First-principles data

4H-SiC (P63mc), Cl on C's site next to P on C's site, 4H polytype, charge -1, spin 1/2, on the hexagonal site of C and the quasi-cubic site of C, about C1 symmetry, nucleus: C with 4 Si at 1.87 to 1.89 Å, 4.42 Å from the atom with the most spin
functional: PBEsol on HSE06 geometries
remark: probably depends on the cell's size
isotropic ¹³C hyperfine coupling a: 21.8 MHz
axial ¹³C hyperfine coupling b (A∥ = a + 2b): 1.19 MHz
net spin on the atom (in its Voronoi cell): 0.013 electrons

cubic diamond (C), Vac_{C}–Be_{C} pair, charge -3, spin 1/2, about Cs symmetry, nucleus: C with 4 C at 1.54 to 1.56 Å, 2.48 Å from the atom with the most spin, mean of 2 alike
functional: HSE06
isotropic ¹³C hyperfine coupling a: 17.4 MHz
axial ¹³C hyperfine coupling b (A∥ = a + 2b): 2.28 MHz
net spin on the atom (in its Voronoi cell): 0.017 electrons
net s spin on the atom (in its PAW sphere): 0.003 electrons
net p spin on the atom (in its PAW sphere): 0.011 electrons